Calculated properties

With ωB97X-D3(BJ), we obtain for gaseous AgBr (name: silver monobromide) an Ag–Br distance of 2.406 Å.